Calculated properties

## N₂H₄/Ti(0001), clean surface, 0.84 intact molecules per nm²
r2SCAN+rVV10 results
remark: the slab's magnetism is unchecked; the slab's magnetism is probably much exaggerated; at best metastable, as a reacted form is lower in r2SCAN+rVV10
work function shift upon adsorption: -0.98 eV
absolute value of the Hirshfeld magnetic moment on the adsorbate: 0.32 μB

## MgCp2 adsorbed on bare Al(111), coverage 0.91 per nm², intact
r2SCAN+rVV10 results
work function shift upon adsorption: -0.46 eV